Crystal; Symmetry; Case; Theory; Remark; Relative decrease in lattice thermal conductivity κL at 300 K [%]; Defect-induced thermal resistivity at 300 K [m K/kW]
zinc-blende GeSi; F-43m; oxygen at the germanium position (OGe), ordered model, defect charge -1, 1 unpaired electron, O moved off site as if an interstitial adjacent to a vacancy, carriers not scattering phonons, 1·10²⁰ defects/cm³; r²SCAN + T-matrix and Boltzmann transport; "this method missed its lab check on dopants that give free carriers; leaves out scattering by the defect's spin or reorientation; the real, disordered material conducts heat much less well"; 74; 22